With rev-vdW-DF2//r2SCAN+rVV10, we obtain for the reaction [C4H7O2]* + HfCl4 → Cl* + [C4H7O2]HfCl3* at a full inhibitor layer of butanoic acid (bound by nPrCOOH → C4H7O2* + ½ H2; 6.1 per nm²) on bare Cu(111) (1.48 nm² cell) (remark: not checked against measurements; the top may be a constrained point on the way into the layer) a transition-state energy (relative to the separated reactants) of 1.56 eV.